formula & system & functional & remark & nearest-neighbor distance from the molecule's O to surface Hf [angstrom] & nearest-neighbor distance from the molecule's H to surface O [angstrom] & net molecular charge in the adsorbed state (Bader partitioning) [e] \\
\hline
amorphous HfO2 with 6.7 OH per nm² & H2O adsorbed on a full inhibitor layer of methoxytrimethylsilane (bound by SiMe3(OMe) + H* → SiC3H9* + CH4O; 2.5 per nm²), 1.19 nm² cell & r2SCAN+rVV10 & one patch of a glass that a learned potential made & 2.38 & 1.83 & -0.01 \\